ωB97M-V//r2SCAN+rVV10 run on AlMe2(OiPr) adsorbed on Si(100)-(2×1), with one NH2 and one H on each dimer, and every NH2 on the same side of the row, non-dissociative adsorption, θ = 0.85 nm⁻² (remark: not checked against measurements; counts from the monomer, though the vapour can be largely dimers) finished: adsorption energy (negative if bound) = -1.61 eV
rev-vdW-DF2 run on NH3 adsorbed on the Rh(211) surface precovered with 9.4 × 10^14 NH/cm², supercell area of 1.07 nm² (remark: this method missed its lab check on clean surfaces) finished: adsorption energy E_ads (negative = bound) = -0.53 eV
RPBE//rev-vdW-DF2 run on CH3 adsorbed on the Al-terminated (001) face of θ-CuAl2 after iodine preadsorption to 6.8 atoms per nm², supercell area of 1.46 nm² (remark: the same calculation in rev-vdW-DF2 missed its lab check on clean surfaces; the surface itself rearranges) finished: adsorption energy E_ads (negative = bound) = -0.68 eV, change in E_ads with respect to the pristine surface (positive = less strongly bound) = 1.27 eV
RPBE//rev-vdW-DF2 run on CH3CH(CH3)CH3 on the Al/Ru-terminated (110) surface of RuAl (remark: the same calculation in rev-vdW-DF2 missed its lab check) finished: adsorption energy E_ads (negative = bound) = 0.15 eV, ΔEf [CH4(g)/H2(g) reference] = 2.52 eV
HSE06-D3//r2SCAN+rVV10 run on RuO4 adsorbed on amorphous HfO2 with 6.7 F per nm², coverage 0.84 per nm², intact (remark: not checked against measurements; the gap nearly closes, so it's sensitive to the cell and method; one small patch, and a learned potential made the glass; the surface is metastable, as it has a lower form) finished: adsorption energy (negative if bound) = -0.90 eV
r2SCAN+rVV10 run on O2 adsorbed on the clean m-WO3(001) surface, non-dissociative adsorption, θ = 0.92 nm⁻² (remark: not checked against measurements) finished: adsorption energy (negative if bound) = -0.29 eV
RPBE//rev-vdW-DF2 run on HCOOH on Ir(100) (remark: the same calculation in rev-vdW-DF2 missed its lab check) finished: adsorption energy E_ads (negative = bound) = -0.20 eV, formation energy E_f with respect to gaseous H2O, CH4 and H2 = 1.94 eV
RPBE//rev-vdW-DF2 run on NO adsorbed on Ru(0001) precovered with 1.3 dmpd per nm², 1.59 nm² cell, dmpd: 2,4-dimethylpentadienyl (remark: the same calculation in rev-vdW-DF2 missed its lab check on clean surfaces) finished: adsorption energy E_ads (negative = bound) = -2.35 eV
r2SCAN+rVV10//rev-vdW-DF2 run on adsorbed SiClF3 on the silicon-terminated (210) surface of HfSi (indexed with b < c < a) (remark: the same calculation in rev-vdW-DF2 missed its lab check) finished: adsorption energy E_ads (negative = bound) = -0.55 eV, formation energy referenced to gas-phase HF, SiH4, HCl and H2 = -5.53 eV
rev-vdW-DF2//r2SCAN+rVV10 run on pyridine adsorbed on GaN(0001), with H on three in four of the top Ga atoms, coverage 0.95 per nm², intact (remark: not checked against measurements; the slab has an unscreened polarization field; at best metastable, as a reacted form is lower in r2SCAN+rVV10; a bond of the surface opens) finished: adsorption energy (negative if bound) = -1.49 eV
RPBE-D3//r2SCAN+rVV10 run on SiH3(NMe2) adsorbed on α-quartz SiO2(10-10) with 7.6 vicinal silanols per nm², coverage 0.76 per nm², intact (remark: the same calculation in r2SCAN+rVV10 missed its lab check) finished: adsorption energy (negative if bound) = -0.70 eV
rev-vdW-DF2//r2SCAN+rVV10 run on NO adsorbed on fluorinated bixbyite Y2O3(111) with 3.1 bridging F per nm², non-dissociative adsorption, θ = 0.52 nm⁻² (remark: not checked against measurements) finished: adsorption energy (negative if bound) = -0.47 eV
r2SCAN+rVV10//rev-vdW-DF2 run on CH3 adsorbed on Si-terminated tetragonal MoSi2(112) precovered with 3.6 (Cp) per nm², supercell area of 1.65 nm² (remark: the same calculation in rev-vdW-DF2 missed its lab check on clean surfaces; the search may have missed a lower arrangement of the layer) finished: adsorption energy E_ads (negative = bound) = -2.22 eV
RPBE//rev-vdW-DF2 run on AlH(CH3)2 adsorbed on the Cl-precovered (8.6 nm⁻²), Al/Sc-terminated Al3Sc(111) surface, supercell area of 1.16 nm² (remark: the same calculation in rev-vdW-DF2 missed its lab check on clean surfaces) finished: adsorption energy E_ads (negative = bound) = -0.22 eV
r2SCAN+rVV10//rev-vdW-DF2 run on WCl5_ad on the Si termination of tetragonal WSi2(112) already bearing I adatoms at an areal density of 5.6 nm⁻², supercell area of 1.24 nm² (remark: the same calculation in rev-vdW-DF2 missed its lab check on clean surfaces; the surface itself rearranges; the layer rearranges into a higher form than its reference, and a lower one may exist; the layer has a lower arrangement that the search missed; may include a further rebuilding of the surface) finished: adsorption energy E_ads (negative = bound) = -0.73 eV
r2SCAN+rVV10//rev-vdW-DF2 run on Si(CH3)3(OC(CH3)(CHC(CH3)(O))) adsorbed on the Pt(111) surface (remark: the same calculation in rev-vdW-DF2 missed its lab check) finished: adsorption energy E_ads (negative = bound) = -2.32 eV, formation energy referenced to gas-phase CH4, H2O, SiH4 and H2 = 4.13 eV
RPBE-D3//r2SCAN+rVV10 run on acetylacetone (enol) adsorbed on bare zinc-blende ZnS(110), non-dissociative adsorption, θ = 0.82 nm⁻² (remark: the same calculation in r2SCAN+rVV10 missed its lab check) finished: adsorption energy (negative if bound) = -0.78 eV
rev-vdW-DF2 run on Ni(CO)4 adsorbed on Ni-terminated δ-Ni2Si(100) (axes b < a < c) precovered with 13.4 Si per nm², supercell area of 1.05 nm² (remark: this method missed its lab check on clean surfaces; the surface itself rearranges) finished: adsorption energy E_ads (negative = bound) = -1.10 eV
optB88-vdW//rev-vdW-DF2 run on SiH4 adsorbed on Si-terminated IrSi(011) (axes b < a < c) precovered with 2.5 CH2CHCH2 per nm², supercell area of 1.57 nm² (remark: the same calculation in rev-vdW-DF2 missed its lab check on clean surfaces) finished: adsorption energy E_ads (negative = bound) = -0.32 eV
r2SCAN+rVV10//rev-vdW-DF2 run on SiH3Cl adsorbate on the CoSi(100) slab with mixed Co–Si termination and a pre-existing adlayer of 3.4 CO units per nm², supercell area of 1.17 nm² (remark: the same calculation in rev-vdW-DF2 missed its lab check on clean surfaces; it may split as it lands; the slab's lower magnetic state isn't used) finished: adsorption energy E_ads (negative = bound) = -1.89 eV
rev-vdW-DF2 run on NiCp2 adsorbed on Ni/Si-terminated NiSi(111) precovered with 7.8 Ni per nm², supercell area of 1.54 nm² (remark: this method missed its lab check on clean surfaces; an adsorbate's ring lies on the surface, and has nearly left its metal) finished: adsorption energy E_ads (negative = bound) = -3.33 eV
rev-vdW-DF2//r2SCAN+rVV10 run on Zr(NMe2)4 adsorbed on 4H-SiC(0001), with one H on each top Si atom, coverage 1.02 per nm², intact (remark: not checked against measurements) finished: adsorption energy (negative if bound) = -0.60 eV
RPBE-D3//r2SCAN+rVV10 run on OH/α-Al2O3(1-102) (clean surface), non-dissociative adsorption, θ = 0.82 nm⁻² (remark: not checked against measurements; the gap nearly closes, so it's sensitive to the cell and method) finished: adsorption energy (negative if bound) = -1.74 eV
HSE06-D3//r2SCAN+rVV10 run on Zr(NMe2)4 adsorbed on a free monolayer of WSe2, non-dissociative adsorption, θ = 0.66 nm⁻² (remark: not checked against measurements) finished: adsorption energy (negative if bound) = -1.23 eV